DFT results

When a free-standing 1.25 nm diameter [100] nanowire of Pt [Fm-3m] (32 atoms per repeat) is calculated with PBEsol, the share of the bulk's bonds lost in the ideal cut (bonds of up to 3.32 Å) is 22 % and the share of undercoordinated atoms in the ideal cut is 62 %.
When the reaction HI* + O* → OH* + I* on Al/Co-terminated CoAl(110) is calculated with r2SCAN+rVV10//rev-vdW-DF2 (remark: not checked against measurements; the slab's lower magnetic state isn't used), the reaction energy (each species adsorbed separately) is -1.87 eV.
We ran rev-vdW-DF2 on the band of the antisymmetric C-H stretch of CH3 bonded to C (2 modes per cell) at the reacting site after the step O-H* + Ru(EtCp)(dmpd) → O-Ru(EtCp)* + Hdmpd (dmpd = 2,4-dimethylpentadienyl) on hydroxylated (101) face of α-cristobalite SiO2 with 4.9 OH nm⁻² present as single silanols (1.6 nm² cell) (remark: the product may have lower forms) and found that its mean length of the stretching bonds is 1.102 Å.
When the product complex of the gas-phase abstraction TiCpCl3 + SiH3 → TiCpCl2 + SiH3Cl (doublet) is calculated with PBE0-D3(BJ)//ωB97X-D3(BJ) (remark: not checked against measurements), the enthalpy at 298 K relative to the separated reactants is -130.6 kJ/mol.
When polar Pca2₁ Hf0.5Zr0.5O2 with cation-site fractions of 12.5% Sc and 12.5% Nb (stress-free, one quasi-random Hf12Zr12Sc4Nb4O64 cell, single domain, axis 1 the long one and 3 along the polarization as counted from fluorite) is calculated with LDA (remark: not checked against measurements), the elastic constant C11 is 396 GPa, the elastic constant C22 is 393 GPa, the elastic constant C33 is 376 GPa, the elastic constant C23 is 131 GPa, the elastic constant C13 is 120 GPa and the elastic constant C12 is 158 GPa.
We ran PBEsol on rutile-phase TiO2 containing 1 Be and 2 Ta in place of Ti atoms per 8 formula units (lowest arrangement found, stress-free, space group Cm, the ideal rutile cell's axes a ≤ b) (remark: the same calculation in r2SCAN+rVV10 missed its lab check; the rutile cell is partly reconstructed; the cell is polar, so this may be a frozen ferroelectric's response; undoped rutile TiO2 comes out much too soft) and found that its soft-mode frequency along a is 129 cm-1, its soft-mode frequency along b is 93 cm-1, its soft-mode frequency along c is 132 cm-1, its soft-mode share of the ionic permittivity along a is 0.15, its soft-mode share of the ionic permittivity along b is 0.24 and its soft-mode share of the ionic permittivity along c is 0.11.
When gaseous InF⁺ (doublet, cation of: indium monofluoride) is calculated with ωB97X-D3(BJ), the Hirshfeld charge on the In atom is 1.21 e, the Hirshfeld charge on the F atom is -0.21 e, the Hirshfeld spin population on the In atom is 0.77 and the Hirshfeld spin population on the F atom is 0.23.
When the CH(ads) layer on TiSi(210) (Si-term., b < c < a) (0.97 nm² cell) is calculated with optB88-vdW//rev-vdW-DF2 (remark: not checked against measurements), the mean formation energy per adsorbate (1.0 per nm², against CH4(g) and H2(g)) is 1.17 eV, the mean formation energy per adsorbate (4.1 per nm², against CH4(g) and H2(g)) is 1.23 eV, the mean formation energy per adsorbate (6.2 per nm², against CH4(g) and H2(g)) is 1.34 eV, the mean formation energy per adsorbate (8.2 per nm², against CH4(g) and H2(g)) is 1.42 eV, the mean formation energy per adsorbate (10.3 per nm², against CH4(g) and H2(g)) is 1.49 eV and the mean formation energy per adsorbate (12.3 per nm², against CH4(g) and H2(g)) is 1.61 eV.
We ran LAK ΔSCF on r2SCAN geometries on an In atom (neighbours O at 2.01, 2.06, 2.11 and 2.17 Å; nearest metal In at 3.39 Å) in amorphous InGaZnO4 of low density (5.24 g/cm³) (defect-free, quenched sample 2) (remark: not checked against measurements; a learned potential made the glass) and found that its core-level In 3d binding-energy shift (relative to its element's mean in the defect-free film) is 0.11 eV.
When cleavage on the (110) plane of InAs [F-43m] (cut between atomic planes 2.16 Å apart, with In and As outermost on both sides) is calculated with PBEsol on rescaled r2SCAN geometries (remark: not checked against measurements), the relaxed work of separation (both faces together, in the 1×1 cell) is 1.097 J/m², the rigid work of separation (both faces together, unrelaxed) is 1.885 J/m² and the peak traction (in rigid separation, estimated at r2SCAN's peak opening) is 12.1 GPa.
We ran HSE06 on r2SCAN+rVV10 geometries on polar orthorhombic (Pca21) HfO2 with Si on 3.12% of the cation sites (stress-free, one quasi-random Hf31SiO64 cell) (remark: not checked against measurements) and found that its calculated band gap (counting any defect levels) is 6.07 eV.
We ran PBEsol ΔSCF on HSE06 geometries on a Si atom (bonded to 4 Si at 2.31 to 2.39 Å; 1.4 Å into the Si from the interface) in a stack of Si3N4 on Si(111) (remark: atoms' shifts narrowly missed their lab check; one small model of the interface; the frozen core made Si's shifts 12% too large in test molecules) and found that its core-level Si 2p binding-energy shift (relative to the mean line inside the Si) is -0.15 eV, its initial-state part of the Si 2p shift (relative to the mean line inside the Si) is -0.20 eV and its final-state (screening) part of the Si 2p shift (relative to the mean line inside the Si) is 0.05 eV.
We ran r2SCAN+rVV10 on HfCl4* on rutile TiO2(110) fluorinated with 5.2 on-top and 5.2 bridging F per nm² (coverage 0.87 per nm², intact) (remark: the surface is metastable, as it has a lower form) and found that its shortest bond from adsorbate Cl to surface Ti is 2.48 Å, its shortest bond from adsorbate Hf to surface F is 2.19 Å and its largest change in Hf-Cl bond length on adsorption is 0.318 Å.
When the gas-phase reaction Nb(NtBu)(OtBu)3 → Nb(NtBu)(OH)(OtBu)2 + Me2C=CH2 is calculated with ωB97M(2)//PBE0-D3(BJ) (remark: not checked against measurements), the activation enthalpy at 298 K (one step) is 243.8 kJ/mol.
When N(CH3)2* → CH3NCH2* + H* on the Si-terminated TaSi2(10-12) surface is calculated with rev-vdW-DF2 (remark: this method missed its lab check), the activation barrier from the adsorbed reactant is 1.52 eV.
We ran HSE06 on wurtzite GaN co-doped with Ca (16.7% of cation sites) and Ge (16.7% of cation sites) (stress-free, one quasi-random Ga32Ca8Ge8N48 cell) (remark: this method missed its lab check) and found that its calculated band gap (counting any defect levels) is 2.15 eV.